Computed values

Within DFT (PBEsol), a trigonal PtCuAl₃(112̄0) slab in P3m1 (8.4 Å film) is found to have a surface energy of 1.37 J/m².
a trigonal Hf₂CN(101̄0) slab in P3̄m1 (5.5 Å film) was studied in DFT (LDA) (remark: doubtful: it includes the strain energy of another functional's geometry), where its surface energy equals 3.01 J/m².
Within DFT (PBEsol), the (100) surface of Cu2Sb-type MnAlGe in P4/nmm (9.6 Å film) is found to have a surface energy of 1.63 J/m².
a cubic potassium hydride(001) slab in Fm3̄m (22.4 Å film) was studied in revPBE (remark: doubtful: it includes the strain energy of another functional's geometry), where its surface energy equals 0.08 J/m².
a monoclinic ScGaO₃(100) slab in C2/m (19.0 Å film) was studied in DFT (PBE), where its surface energy equals 0.51 J/m².
a rhombohedral MgZn₄SSe₄(112̄0) slab in R3m (4.0 Å film) was studied in DFT (PBEsol), where its surface energy equals 0.34 J/m².
Within DFT (PBE), a C40 tantalum disilicide(0001) slab in P6₂22 (8.7 Å film) (remark: doubtful: it includes the strain energy of another functional's geometry) is found to have a surface energy of 2.36 J/m².
Within MACE-MPA-0 (machine-learned potential), an orthorhombic CoPtSi₂(100) slab in Pmn2₁ (5.1 Å film) is found to have a surface energy of 1.80 J/m².
Within DFT (PBE), the (11-20) surface of NiCuAl in P3m1 (5.3 Å film) (remark: doubtful: it includes the strain energy of another functional's geometry) is found to have a surface energy of 1.71 J/m².
a tetragonal NbBi(110) slab in I4₁md (6.8 Å film) was studied in DFT (PBE), where its surface energy equals 0.50 J/m².
a rhombohedral TiNbCN(112̄0) slab in R3m (4.6 Å film) was studied in DFT (PBE) (remark: doubtful: it includes the strain energy of another functional's geometry), where its surface energy equals 3.03 J/m².
a tetragonal Pd₃Cu(100) slab in I4/mmm (3.8 Å film) was studied in MACE-MPA-0 (machine-learned potential), where its surface energy equals 1.46 J/m².
The (11-20) surface of InGaNSb in R3m (5.8 Å film) was studied in DFT (PBEsol), where its surface energy equals 0.49 J/m².
Within DFT (PBEsol), a B20 nickel monosilicide(001) slab (11.3 Å film) (remark: doubtful: it includes the strain energy of another functional's geometry) is found to have a surface energy of 1.12 J/m².
a tetragonal cupric oxide(101) slab in P4₂/mmc (12.6 Å film) was studied in DFT (r2SCAN) (remark: doubtful: it includes the strain energy of another functional's geometry), where its surface energy equals 0.81 J/m².
Within DFT (PBEsol), the (11-20) surface of PbCdTe2 in R-3m (8.8 Å film) is found to have a surface energy of 0.29 J/m².